First-principles data

monoclinic Sc8CoAg2 [C2/m] | r²SCAN | states at the Fermi level per eV per atom of its element (Sc 3d) 0.61 | states at the Fermi level per eV per atom of its element (Co 3d) 0.29 | states at the Fermi level per eV per atom of its element (Ag 4d) 0.047
Ag2PtI5 [Cm] | r2SCAN+rVV10 | states at the Fermi level per eV per atom of its element (Ag 4d) 0.067 | states at the Fermi level per eV per atom of its element (Pt 5d) 0.16 | states at the Fermi level per eV per atom of its element (I 5p) 0.14
orthorhombic La3CSe2 [Fddd] | r2SCAN+rVV10 | states at the Fermi level per eV per atom of its element (La 5d) 0.49 | states at the Fermi level per eV per atom of its element (La 4f) 0.063 | states at the Fermi level per eV per atom of its element (C 2p) 0.090 | states at the Fermi level per eV per atom of its element (Se 4p) 0.046
hexagonal SrPdAl9 [P6_3/mmc] | r²SCAN | states at the Fermi level per eV per atom of its element (Sr 4d) 0.27 | states at the Fermi level per eV per atom of its element (Pd 4d) 0.11 | states at the Fermi level per eV per atom of its element (Al 3p) 0.21